substrate-free alpha-Al2O3 film (R-3c corundum) with (11-20) orientation and 6 layers of cations, 1 oxygen per 36 Å² of each face exchanged for 2 chlorine apiece, indices for lattice parameters 4.8, 4.8 and 13.0 Å by r2SCAN+rVV10 (remark: the same calculation in HSE06 missed its lab check; the k-mesh can miss a band edge) → E_vac − E_VBM(bulk) averaged over both surfaces 8.34 eV
Pca2_1 ZrO2 (100) slab in vacuum (6 cation layers), polar axis ∥ c, uncapped, 1×2 cell, Zr-site Mg doping in the first subsurface cation plane, 1 Mg and 1 O vacancy per 51 Å² by one-shot HSE06 on r2SCAN+rVV10 orbitals and geometries (remark: not checked against measurements; the k-mesh can miss a band edge) → ionization energy of the surface near the dopants 8.55 eV, far-side ionization potential (IP) 8.36 eV, χ (dopant-side surface) 3.33 eV, electron affinity of the far surface 3.13 eV, calculated electronic band gap (counting any surface states) 5.2 eV
a free-standing (0001) film of 6 cation layers cut from hexagonal (P-3m1) La2O3, indexed on a 3.9 × 3.9 × 6.1 Å cell, 2×2 cell, bare, doped with 2 Sr for La and 1 O vacancy per 53 Å² cell, dopants in the middle layers by one-shot HSE06 on r2SCAN+rVV10 orbitals and geometries (remark: not checked against measurements; the k-mesh can miss a band edge) → ionization energy of the surface with the higher vacuum level 6.40 eV, surface ionization potential on the side where the vacuum level lies lower 6.19 eV, E_vac − E_CBM at the surface with the higher vacuum level 1.57 eV, electron affinity (E_vac − E_C), lower-E_vac surface 1.36 eV, calculated electronic band gap (counting any surface states) 4.8 eV
a free-standing (211) film of 5 cation layers cut from antipolar orthorhombic (Pbca) Hf0.5Zr0.5O2, indexed on a 10.0 × 5.2 × 5.1 Å cell, Hf and Zr in alternate planes, with 4 × (O replaced by 2 F) on each face per 90 Å² cell by r2SCAN+rVV10 (remark: the same calculation in HSE06 missed its lab check; the k-mesh can miss a band edge) → IE from the bulk valence band edge (higher-E_vac face) 8.34 eV, IE from the bulk valence band edge (lower-E_vac face) 8.27 eV
(0001) slab in vacuum with 7 cation layers cleaved from bulk wurtzite GaN (space group P6_3mc), 2×2 cell, 3 OH⁻ on the positive face and 3 H⁺ on the negative face, 1 Sc substituting Ga per 35 Å² cell, dopants in the outermost cation layer of the negative face by one-shot HSE06 on r2SCAN+rVV10 orbitals and geometries (remark: not checked against measurements; sensitive to the arrangement of H; the k-mesh can miss a band edge) → ionization potential E_vac − E_VBM at the positively polarized surface 5.69 eV, ionization potential of the negatively polarized surface 4.79 eV, P+ surface electron affinity 2.60 eV, EA of the negatively polarized surface 1.70 eV, calculated electronic band gap (counting any surface states) 3.1 eV
isolated slab with 8 metal-atom layers built from bulk P21/c ZrO2 in the (101) orientation, H2O coverage of 2 per 42 Å² on each side by r2SCAN+rVV10 (remark: the same calculation in HSE06 missed its lab check; sensitive to the arrangement of H; the k-mesh can miss a band edge) → E_vac − E_VBM(bulk) averaged over both surfaces 7.12 eV
substrate-free ultrathin film of anatase-type TiO2 (parent space group I41/amd, (101) orientation, 6 cation layers), Al,F co-doped 2×1 cell, 1 Al on Ti and 1 F on O per 39 Å² cell, bare, dopants in the outermost cation layer by r2SCAN+rVV10 (remark: not checked against measurements; the k-mesh can miss a band edge) → ionization energy of the surface near the dopants 7.78 eV, far-side ionization potential (IP) 7.70 eV, χ (dopant-side surface) 5.16 eV, electron affinity of the far surface 5.08 eV, calculated electronic band gap (counting any surface states) 2.6 eV
vacuum-separated HfO2 (001) slab containing 6 cation planes and constructed from the antipolar orthorhombic structure (space group Pbca), planes indexed in a 10.0 Å × 5.2 Å × 5.0 Å cell, no surface passivation, 2 substitutional La (Hf site, top cation layer) and 1 vacant O site per 52 Å² cell by one-shot HSE06 on r2SCAN+rVV10 orbitals and geometries (remark: not checked against measurements; the k-mesh can miss a band edge) → ionization energy of the surface near the dopants 5.43 eV, far-side ionization potential (IP) 7.84 eV, χ (dopant-side surface) 1.09 eV, electron affinity of the far surface 3.49 eV, calculated electronic band gap (counting any surface states) 4.3 eV
isolated slab with 6 metal-atom layers built from bulk P21/c HfO2 in the (-111) orientation, (2×1) slab cell, clean, 2 Y-for-Hf substitution and 1 V_O per 87 Å² surface unit cell, dopants in the surface cation plane by r2SCAN+rVV10 (remark: not checked against measurements; the k-mesh can miss a band edge) → ionization energy of the surface near the dopants 6.31 eV, far-side ionization potential (IP) 6.85 eV, χ (dopant-side surface) 2.12 eV, electron affinity of the far surface 2.66 eV, calculated electronic band gap (counting any surface states) 4.2 eV
a free-standing (001) film of 6 cation layers cut from antipolar orthorhombic (Pbca) Hf0.5Zr0.5O2, indexed on a 10.0 × 5.2 × 5.1 Å cell, Hf and Zr in alternate planes, bare, doped with 2 Y for Hf and 1 O vacancy per 53 Å² cell, dopants in the outermost cation layer by r2SCAN+rVV10 (remark: not checked against measurements; includes a lasting rearrangement of the host; the k-mesh can miss a band edge) → ionization energy of the surface near the dopants 6.85 eV, far-side ionization potential (IP) 6.96 eV, χ (dopant-side surface) 2.99 eV, electron affinity of the far surface 3.10 eV, calculated electronic band gap (counting any surface states) 3.9 eV
vacuum-separated HfO2 (110) slab containing 8 cation planes and constructed from the tetragonal structure (space group P42/nmc), indices defined for lattice constants 3.6, 3.6, 5.2 Å, nothing adsorbed by HSE06 on r2SCAN+rVV10 geometries (remark: this method missed its lab check; it may have no barrier to the lower form; only metastable; the k-mesh can miss a band edge) → IE from the bulk valence band edge (higher-E_vac face) 8.94 eV, IE from the bulk valence band edge (lower-E_vac face) 8.85 eV